Task: estimate the LAK on r2SCAN geometries result for a Ga atom (bonded to 4 O; 2.98 Å from the defect) at interstitial H (charge +1; as a hydroxyl; nearest metals Ga at 2.3 Å, Zn at 2.6 Å, Zn at 2.6 Å, Ga at 3.0 Å and Zn at 3.3 Å) in amorphous gallium zinc oxide with an atomic Ga:Zn ratio of 2:1 (remark: such values missed their lab check; a learned potential made the glass).
Answer: ⁷¹Ga QCC (C_Q) 13.3 MHz

Q: What does LAK on r2SCAN geometries give for a Ga atom (bonded to 4 O at 1.83 to 1.89 Å) in amorphous Ga-Zn oxide (Ga:Zn = 5:1) (defect-free, quenched sample 6) (remark: such values missed their lab check; a learned potential made the glass)?
A: The ⁷¹Ga QCC (C_Q) is 27.0 MHz.

Task: estimate the LAK on r2SCAN geometries result for a Ga atom (bonded to 5 O; 3.93 Å from the defect) at an O vacancy holding two H (charge 0; as two H on metals; the missing O was bonded to 1 In and 2 Ga; nearest metals Ga at 1.6 Å, Ga at 2.1 Å, In at 2.4 Å, Ga at 3.2 Å and Ga at 3.6 Å) in amorphous indium gallium oxide with an atomic In:Ga ratio of 1:5 (remark: such values missed their lab check; a learned potential made the glass).
Answer: ⁷¹Ga QCC (C_Q) 8.4 MHz

Task: estimate the HSE06 on r2SCAN geometries result for a Ga atom (bonded to 4 O; 3.72 Å from the defect) at interstitial H (charge -1; as H on metal; nearest metals Ga at 1.8 Å, In at 2.1 Å, In at 2.4 Å, In at 3.3 Å and Ga at 3.5 Å) in amorphous indium gallium oxide with an atomic In:Ga ratio of 1:2 (remark: such values missed their lab check; a learned potential made the glass; usually not the lowest form at this charge; includes a lasting rearrangement of the glass).
Answer: ⁷¹Ga QCC (C_Q) 23.7 MHz

Task: estimate the LAK on r2SCAN geometries result for a Ga atom (bonded to 4 O; 2.32 Å from the defect) at an O vacancy (charge +2; the missing O was bonded to 1 In and 2 Ga; nearest metals In at 2.0 Å, Ga at 2.3 Å, Ga at 2.5 Å, Ga at 3.5 Å and Ga at 3.7 Å) in amorphous In-Ga-Zn-O (In:Ga:Zn = 2:3:1) (remark: such values missed their lab check; a learned potential made the glass; includes a lasting rearrangement of the glass).
Answer: ⁷¹Ga QCC (C_Q) 24.8 MHz

Q: What does LAK on r2SCAN geometries give for a Ga atom (bonded to 5 O; 3.75 Å from the defect) at an O vacancy holding one H (charge +1; as H on metal; the missing O was bonded to 3 In and 1 Ga; nearest metals In at 2.0 Å, In at 2.1 Å, Ga at 2.1 Å, In at 2.7 Å and Ga at 3.7 Å) in amorphous indium gallium oxide with an atomic In:Ga ratio of 3:1 (remark: such values missed their lab check; a learned potential made the glass)?
A: The ⁷¹Ga QCC (C_Q) is 9.0 MHz.

Q: What does r2SCAN meta-GGA give for a Ga atom (bonded to 4 O; 3.51 Å from the defect) at interstitial H (charge -1; as H on metal; nearest metals Zn at 1.6 Å, Zn at 1.8 Å, Ga at 3.1 Å, Ga at 3.1 Å and Zn at 3.3 Å) in amorphous gallium zinc oxide with an atomic Ga:Zn ratio of 1:1 (remark: such values missed their lab check; a learned potential made the glass; usually not the lowest form at this charge)?
A: The ⁷¹Ga QCC (C_Q) is -17.4 MHz and the asymmetry parameter η of the electric field gradient tensor is 0.57.

Task: estimate the HSE06 on r2SCAN geometries result for a Ga atom (neighbours O at 1.87, 1.91 and 1.93 Å; H at 1.55 Å; nearest metal In at 3.04 Å; 1.55 Å from the defect) at an O vacancy holding one H (charge -1; as H on metal; the missing O was bonded to 2 In and 1 Ga; nearest metals In at 1.6 Å, In at 2.1 Å, Ga at 2.4 Å, Zn at 3.6 Å and In at 3.9 Å) in amorphous In-Ga-Zn-O (In:Ga:Zn = 10:1:1) (remark: such values missed their lab check; a learned potential made the glass; it may ionize in a larger cell; metals trap two of the electrons, and in HSE06 such forms are almost never as stable as charge +1).
Answer: ⁷¹Ga QCC (C_Q) 41.8 MHz and asymmetry parameter η of the electric field gradient tensor 0.56

Task: estimate the LAK on r2SCAN geometries result for a Ga atom (bonded to 4 O; 3.24 Å from the defect) at interstitial H (charge +1; as a hydroxyl; nearest metals In at 2.5 Å, Zn at 2.5 Å, Zn at 2.8 Å, In at 2.9 Å and In at 3.0 Å) in amorphous In-Ga-Zn oxide (In:Ga:Zn = 3:2:1) (remark: such values missed their lab check; a learned potential made the glass).
Answer: ⁷¹Ga QCC (C_Q) 13.2 MHz

Q: What does LAK on r2SCAN geometries give for a Ga atom (bonded to 5 O; 2.89 Å from the defect) at interstitial H (charge +1; as a hydroxyl; nearest metals In at 2.5 Å, In at 2.6 Å, Ga at 2.9 Å, In at 3.2 Å and In at 3.5 Å) in low-density amorphous structure of InGaZnO4 at 5.53 grams per cubic centimetre (remark: such values missed their lab check; a learned potential made the glass)?
A: The ⁷¹Ga QCC (C_Q) is 5.6 MHz.

Task: estimate the HSE06 on r2SCAN geometries result for a Ga atom (bonded to 4 O; 3.76 Å from the defect) at an O vacancy holding one H (charge +1; as H on metal; the missing O was bonded to 2 Ga and 1 Zn; nearest metals Ga at 1.7 Å, Ga at 2.2 Å, Zn at 2.7 Å, Ga at 2.9 Å and Ga at 3.5 Å) in amorphous In-Ga-Zn-O (In:Ga:Zn = 1:4:1) (remark: such values missed their lab check; a learned potential made the glass; the sign means little, as η is near 1).
Answer: ⁷¹Ga QCC (C_Q) 20.0 MHz

Task: estimate the LAK on r2SCAN geometries result for a Ga atom (bonded to 4 O at 1.85 to 1.91 Å) (the higher in coupling of 2 such) in amorphous In-Ga-Zn-O (In:Ga:Zn = 1:2:1) (defect-free, quenched sample 5) (remark: such values missed their lab check; a learned potential made the glass).
Answer: ⁷¹Ga QCC (C_Q) 21.9 MHz

Task: estimate the LAK on r2SCAN geometries result for a Ga atom (bonded to 4 O at 1.83 to 1.89 Å) in amorphous In-Ga-Zn-O (In:Ga:Zn = 1:3:2) (defect-free, quenched sample 6) (remark: such values missed their lab check; a learned potential made the glass; the sign means little, as η is near 1).
Answer: ⁷¹Ga QCC (C_Q) -13.8 MHz

Q: What does r2SCAN with semicore states give for a Ga atom (bonded to 5 O at 1.86 to 2.01 Å) in Ga2O3 in the amorphous state (defect-free, quenched sample 7) (remark: such values missed their lab check; a learned potential made the glass)?
A: The ⁷¹Ga QCC (C_Q) is -7.4 MHz.

Q: What does LAK on r2SCAN geometries give for a Ga atom (bonded to 4 O; 2.89 Å from the defect) at interstitial H (charge +1; as a hydroxyl; nearest metals In at 2.6 Å, Zn at 2.7 Å, In at 2.8 Å, In at 2.8 Å and Ga at 2.9 Å) in amorphous In-Ga-Zn-O (In:Ga:Zn = 5:1:6) (remark: such values missed their lab check; a learned potential made the glass; the sign means little, as η is near 1)?
A: The ⁷¹Ga QCC (C_Q) is 11.2 MHz.

Task: estimate the LAK on r2SCAN geometries result for a Ga atom (bonded to 5 O; 3.75 Å from the defect) at an O vacancy with one H 4.3 Å away (charge -1; as H on metal; the missing O was bonded to 1 In and 2 Ga; the metals nearest to the vacant site are Ga at 1.6 Å, Ga at 1.7 Å, In at 1.8 Å, Ga at 2.7 Å and Ga at 4.2 Å) in amorphous indium gallium oxide with an atomic In:Ga ratio of 1:1 (remark: such values missed their lab check; a learned potential made the glass; metals trap two of the electrons, and in HSE06 such forms are almost never as stable as charge +1).
Answer: ⁷¹Ga QCC (C_Q) 13.2 MHz

Task: estimate the r2SCAN with semicore states result for a Ga atom (bonded to 4 O at 1.81 to 1.92 Å) in amorphous In-Ga-Zn oxide (In:Ga:Zn = 1:3:6) (defect-free, quenched sample 5) (remark: such values missed their lab check; a learned potential made the glass).
Answer: ⁷¹Ga QCC (C_Q) -21.6 MHz

Task: estimate the HSE06 on r2SCAN geometries result for a Ga atom (bonded to 5 O; 2.44 Å from the defect) at an O vacancy (charge +2; the missing O was bonded to 2 Ga and 2 Zn; nearest metals Ga at 1.9 Å, Zn at 2.4 Å, Ga at 2.4 Å, Zn at 2.5 Å and Zn at 3.6 Å) in amorphous In-Ga-Zn-O (In:Ga:Zn = 2:1:3) (remark: such values missed their lab check; a learned potential made the glass; includes a lasting rearrangement of the glass).
Answer: ⁷¹Ga QCC (C_Q) -20.9 MHz

Q: What does LAK on r2SCAN geometries give for a Ga atom (bonded to 5 O; 2.58 Å from the defect) at interstitial H (charge +1; as a hydroxyl; nearest metals Zn at 2.2 Å, In at 2.4 Å, In at 2.6 Å, Ga at 2.6 Å and In at 2.9 Å) in amorphous In-Ga-Zn-O (In:Ga:Zn = 3:1:1) (remark: such values missed their lab check; a learned potential made the glass)?
A: The ⁷¹Ga QCC (C_Q) is -7.6 MHz.